First-principles data

C3H9ClSn (P21/m) | rVV10 (remark: doubtful) | direction-averaged hole mass mh (harmonic mean) 2.851 m₀
Bi₂S₃ (Pccn), biaxial ε∥ = +1.6%, (001) plane | GGA-PBEsol (remark: doubtful) | direction-averaged hole mass mh (harmonic mean) 1.097 m₀
cubic perovskite KMnCl₃ | r2SCAN+rVV10 | direction-averaged hole mass mh (harmonic mean) 1.229 m₀ | largest atomic spin magnetic moment 4.463 Bohr magnetons [experiment: KMnCl3 (β, Pnma): ordered moment = 3.78 μB (for Mn, spiral magnetic structure)]
pyrite-type GeN₂, biaxial ε∥ = +1%, (001) plane | GGA-PBEsol | direction-averaged hole mass mh (harmonic mean) 0.513 m₀ | energy difference ΔE with respect to the unstrained lattice 2.841 meV per atom | mean in-plane stress σ∥ (positive = tensile) 5.494 GPa
Ba2In2O5 (P21/c) | r2SCAN meta-GGA | direction-averaged hole mass mh (harmonic mean) 2.504 m₀ | median optical transition energy 8.161 eV
Ba₂HgSe₂F₂ (P-4m2) | MS0 | direction-averaged hole mass mh (harmonic mean) 0.681 m₀
ScZrTaO6 (P-31c) | HLE17 | direction-averaged hole mass mh (harmonic mean) 1.338 m₀
ordered Mg₀.₅Hg₀.₅S (P3m1) | DFT-LDA | direction-averaged hole mass mh (harmonic mean) 0.297 m₀ | Hill shear modulus 13.45 GPa | Hill-averaged Young's modulus 37.70 GPa | elastic stiffness c11 83.08 GPa | elastic stiffness c12 58.19 GPa
SrPb₂SnTe₄ (P4/mmm), +0.75% shear, axes [110] and [001] | r2SCAN meta-GGA | direction-averaged hole mass mh (harmonic mean) 0.174 m₀ | energy difference ΔE with respect to the unstrained lattice 0.082 meV per atom | shear stress τ 0.098 GPa
CaB2F8 (P-3m1), -0.8% biaxial strain in the (0001) plane | DFT-LDA (remark: doubtful: it relaxed to a cell whose proportions differ from the given one's by over 8%) | direction-averaged hole mass mh (harmonic mean) 4.891 m₀ | energy difference ΔE with respect to the unstrained lattice 0.488 meV per atom | mean in-plane stress σ∥ (positive = tensile) -0.893 GPa
H₄NiNBr₃ (P6₃) | r2SCAN meta-GGA (remark: doubtful) | direction-averaged hole mass mh (harmonic mean) 1.368 m₀
BiGaO₃ (P4mm) | r2SCAN+D3(BJ) | direction-averaged hole mass mh (harmonic mean) 0.697 m₀
Pb₃Zn₂Sn₃S₈ (Cm), at the lattice parameters of Pb₃Cd₂Sn₃S₈ | GGA-PBEsol | direction-averaged hole mass mh (harmonic mean) 0.410 m₀
Au₂HgSiS₃Se (Cm) | BEEF-vdW (remark: doubtful: it relaxed to a cell whose proportions differ from the given one's by over 8%) | direction-averaged hole mass mh (harmonic mean) 0.539 m₀
ordered Sn₁.₅Si₁.₅N₄ (C2) | TASK (remark: doubtful) | direction-averaged hole mass mh (harmonic mean) 1.565 m₀
CsRbHgTe (P-43m) | r2SCAN meta-GGA | direction-averaged hole mass mh (harmonic mean) 0.984 m₀ | energy relative to the F-43m ordering -8.137 meV per atom
C₁₀H₆Cl₂N₂S₂ (P-1) | r2SCAN+D3(BJ) (remark: doubtful) | direction-averaged hole mass mh (harmonic mean) 5.935 m₀
NiAs-type MgTe (P63/mmc), +3% biaxial strain in the (0001) plane | DFT-LDA | direction-averaged hole mass mh (harmonic mean) 0.236 m₀ | energy difference ΔE with respect to the unstrained lattice 14.68 meV per atom | mean in-plane stress σ∥ (positive = tensile) 2.945 GPa
C₄H₁₄I₂CoN₂O₆ (P2₁/c) | HSE06 hybrid DFT | direction-averaged hole mass mh (harmonic mean) 1.762 m₀ | largest atomic spin magnetic moment 2.696 Bohr magnetons
LuZnF₅ (C2/c) | r2SCAN meta-GGA (remark: doubtful) | direction-averaged hole mass mh (harmonic mean) 1.548 m₀
AuCuBi₂O₂Se₂ (P-4m2) | r2SCAN meta-GGA | direction-averaged hole mass mh (harmonic mean) 0.413 m₀
tetragonal PbO, +1% strain applied along the [100] axis | rVV10 (remark: doubtful) | direction-averaged hole mass mh (harmonic mean) 2.361 m₀
C₁₀H₆Ga₂F₄N₄ (C2/m), -1.5% strain applied along the [001] axis | r2SCAN+D3(BJ) (remark: doubtful) | direction-averaged hole mass mh (harmonic mean) 2.227 m₀
ZrPd₂O₆ (P-31m) | GGA-PBEsol | direction-averaged hole mass mh (harmonic mean) 1.370 m₀